formation of neutral [Y(HO2)2(OH)(H2O)3] plus H2O and H⁺ from the [Y(HO2)2(H2O)5]⁺ cation in water, ligand, in any protonation state: peroxide
functional: DLPNO-CCSD(T)/CBS//B3LYP-D4 plus ωB97M-V/SMD solvation with no outer waters and a literature proton hydration energy
remark: the same calculation in ωB97M-V/SMD missed its lab check; the method's mean absolute error on like measurements is 4.4 log units
acid ionization constant (pK_a) at 25 °C: 10.9

equilibrium C3H6NO2S⁻(aq) ⇌ C3H5NO2S²⁻(aq) + H⁺(aq), ligand, in any protonation state: L-cysteinate
functional: r²SCAN-D4/SMD//B3LYP-D4 with 12 explicit outer waters
remark: the method's mean absolute error on like measurements is 2.0 log units
acid ionization constant (pK_a) at 25 °C: 8.4

aqueous-phase deprotonation [Fe(C3H3O4)(H2O)5]²⁺ → [Fe(C3H2O4)(H2O)4]⁺ + H⁺ + H2O, ligand, in any protonation state: malonate
functional: PBE0-D3(BJ)/SMD//B3LYP-D4 with 12 explicit outer waters
remark: the same calculation in ωB97M-V/SMD missed its lab check; the method's mean absolute error on like measurements is 2.2 log units
acid ionization constant (pK_a) at 25 °C: -3.6

aqueous-phase reaction Cu(C2H6O7P2)(H2O)3 + H2O → Cu(C2H5O7P2)(H2O)4⁻ + H⁺, ligand, in any protonation state: 1-hydroxyethane-1,1-diphosphonate
functional: r²SCAN-D4/SMD//B3LYP-D4 with 12 explicit outer waters
remark: the same calculation in ωB97M-V/SMD missed its lab check; the method's mean absolute error on like measurements is 2.6 log units
acid ionization constant (pK_a) at 25 °C: 3.6

the aqueous equilibrium [Au(OH)(H2O)3]²⁺ ⇌ [Au(OH)2(H2O)2]⁺ + H⁺
functional: ωB97M-V/SMD//B3LYP-D4 with 12 explicit outer waters plus a DLPNO-CCSD(T) correction found without them
remark: the same calculation in ωB97M-V/SMD missed its lab check; the method's mean absolute error on like measurements is 1.9 log units
acid ionization constant (pK_a) at 25 °C: -3.1

the aqueous equilibrium CH3N5 ⇌ CH2N5⁻ + H⁺, ligand, in any protonation state: 5-aminotetrazolate
functional: r²SCAN-D4/SMD//B3LYP-D4 with 12 explicit outer waters
remark: the method's mean absolute error on like measurements is 2.0 log units
acid ionization constant (pK_a) at 25 °C: 5.6

loss of H⁺ from [Si(C6H6O7)(OH)3]⁻ to give [Si(C6H5O7)(OH)3]²⁻ in aqueous solution, ligand, in any protonation state: citrate
functional: r²SCAN-D4/SMD//B3LYP-D4 with no outer waters and a literature proton hydration energy
remark: the same calculation in ωB97M-V/SMD missed its lab check; the method's mean absolute error on like measurements is 4.0 log units
acid ionization constant (pK_a) at 25 °C: 6.1

deprotonation of [Fe(C6H5O2)(H2O)4]²⁺ in water to give [Fe(C6H4O2)(H2O)4]⁺ and H⁺, ligand, in any protonation state: catecholate
functional: ωB97M-V/SMD//B3LYP-D4 with 12 explicit outer waters
remark: this method missed its lab check; the method's mean absolute error on like measurements is 1.6 log units; a ligand is largely a radical, so the oxidation state is only formal
acid ionization constant (pK_a) at 25 °C: -3.6
standard free energy of reaction (ΔG°_r, 25 °C): -20.7 kJ mol⁻¹